[r2SCAN] NbPt (Pmma): maximum first-shell bond length around platinum = 2.899 Å
[r2SCAN] ZrPtSi (Pnma), +2% uniaxial strain along [001]: maximum first-shell bond length around platinum = 2.547 Å, avg. transverse strain ε_T = -0.556 %
[r2SCAN] Pt3Ni3Ge4 (Cm), at 5 GPa: maximum first-shell bond length around platinum = 2.848 Å, ΔV/V_0 = -2.817 %
[r2SCAN] Nb4CoPt3Al4 (Pm), -1.6% uniaxial strain along [010]: maximum first-shell bond length around platinum = 2.544 Å, avg. transverse strain ε_T = 0.705 %
[PBEsol] CoPt7Ge4 (Pm), +1% biaxial strain in the (001) plane: maximum first-shell bond length around platinum = 3.259 Å, (001) out-of-plane strain = -1.306 %
[r2SCAN] Ta2RuPt (Cmmm), +0.8% uniaxial strain along [001]: maximum first-shell bond length around platinum = 2.928 Å, avg. transverse strain ε_T = -0.281 %
[r2SCAN+rVV10] SnPt3S8 (C2/m), +1.2% biaxial strain in the (100) plane: maximum first-shell bond length around platinum = 2.410 Å, (100) out-of-plane strain = -2.057 %
[r2SCAN] B19 VPt (Pmma), +2.4% uniaxial strain along [100]: maximum first-shell bond length around platinum = 2.821 Å, avg. transverse strain ε_T = -0.607 %
[PBEsol] MnFePtNi (Pmmm), at 1.5 GPa: maximum first-shell bond length around platinum = 2.596 Å, ΔV/V_0 = -0.707 %
[r2SCAN] Mo3RuIrPt (Amm2), at 4 GPa: maximum first-shell bond length around platinum = 2.830 Å, ΔV/V_0 = -1.274 %
[r2SCAN] NiPtBi3 (P21/m), at 4 GPa: maximum first-shell bond length around platinum = 3.007 Å, ΔV/V_0 = -5.044 %
[PBEsol] Fe2Pt2Ni3 (Cmmm): maximum first-shell bond length around platinum = 2.768 Å